Computed values

formula	space group	case	method	remark	result
ScCoSn4	Fmmm	Fe substituting for Co, 1 in 4	hybrid DFT (HSE06)	doubtful: the cells may be in different spin or electronic states, so their differences needn't come from the stated change	substitution energy E_sub -1.24 eV
hexagonal FrNiBr₃	P6₃/mmc	neutral vacancy on the Fr sublattice, 30-atom cell	r2SCAN+rVV10	-	theoretical largest gap near E_F 1.757 eV; theoretical gap between the highest occupied and lowest unoccupied levels 0.000 eV
monoclinic Ni₄Au₂CuAg₂	C2/m	-	DFT (PBEsol)	-	magnetization M 0.11 μ_B/atom
rhombohedral ordered AlP₀.₂As₀.₄Sb₀.₄	R3m	neutral vacancy on the Al sublattice (site 1 of 5), 40-atom cell, from the pure elements	hybrid DFT (HSE06)	doubtful: it includes the strain energy of another functional's geometry	defect formation enthalpy ΔH_f 4.12 eV